| formula | symmetry | case | functional | workfunction [eV] |
|---|---|---|---|---|
| Ni3Cu4Zn | C2/m, monoclinic | (31-1) surface plane | DFT-r2SCAN | 4.90 |
| ScAg2Sn | P4/mmm, tetragonal | (221) surface plane | DFT-r2SCAN | 4.07 |
| theta-CuAl2 | I4/mcm | (211) surface | DFT-r2SCAN | 4.19 |
| CuAu II | - | (114) surface plane | DFT-r2SCAN | 4.76 |
| Y2Zr3Ge4 | Pnma, orthorhombic | (101) surface plane | r²SCAN+rVV10 | 3.74 |
| hexagonal dicobalt germanide | - | (0001) surface plane | DFT-r2SCAN | 4.35 |
| B20 MnSi | P213 | (100) surface | DFT-r2SCAN | 4.38 |
| Y2PtSe | R-3m, rhombohedral | (10-17) surface plane | r²SCAN+rVV10 | 3.75 |
| Fe3AuN | Pm-3m, cubic | (210) surface plane | DFT-r2SCAN | 4.25 |
| Lu2Se | P6_3/mmc, hexagonal | (10-10) surface plane | DFT-r2SCAN | 3.74 |
| SrRh3P2 | C2/m | (201) surface | DFT-r2SCAN | 2.18 |
| Ni2PtGa | P4/mmm | (110) surface | DFT-r2SCAN | 4.51 |
| Sc2ZrAg | Fm-3m, cubic | (110) surface plane | DFT-r2SCAN | 3.61 |
| Ti6CO2 | P-31m, trigonal | (2-1-12) surface plane | DFT-PBEsol | 3.47 |
| YPt2Sn | P6_3/mmc, hexagonal | (10-12) surface plane | DFT-r2SCAN | 3.87 |
| Y3ReC3 | Cmcm, orthorhombic | (010) surface plane | r²SCAN+rVV10 | 2.57 |
| Ni3Si4 | Pnma, orthorhombic | (201) surface plane, no spin | DFT-r2SCAN | 4.76 |
| Sn4P3 | R-3m | (10-14) surface | r²SCAN+rVV10 | 4.29 |
| FeCo4Al3 | P4/mmm, tetragonal | (104) surface plane | DFT-r2SCAN | 4.89 |
| Pd3S4 | Fd-3m, cubic | (111) surface plane | RPBE | 4.90 |
| Y2Cu2Zn | Immm | (001) surface | r²SCAN+rVV10 | 2.60 |
| ScCo3C | Pm-3m, cubic | (111) surface plane | DFT-r2SCAN | 4.24 |
| Ti5MoN6 | C2/m, monoclinic | (10-1) surface plane | DFT-r2SCAN | 2.91 |
| KCdSb | P4/nmm | (001) surface | r²SCAN+rVV10 | 2.17 |
| Sc5SbTe5 | C2/m, monoclinic | (101) surface plane | r²SCAN+rVV10 | 3.85 |
| Ti2Ni | Fd-3m, cubic | (100) surface plane | DFT-r2SCAN | 3.66 |
| B2 PdAl | - | (211) surface plane | DFT-r2SCAN | 4.65 |
| Hf5Zr2N2 | C2/m, monoclinic | (010) surface plane | DFT-PBEsol | 3.52 |
| Mg6Pt | Cmcm, orthorhombic | (110) surface plane | DFT-r2SCAN | 3.62 |
| Y2Rh2In | P4/mbm | (100) surface | DFT-r2SCAN | 3.71 |
| Mg4In5Ga | P-1, triclinic | (122) surface plane | DFT-r2SCAN | 3.82 |
| NbPdSi | Pnma | (210) surface | DFT-r2SCAN | 4.66 |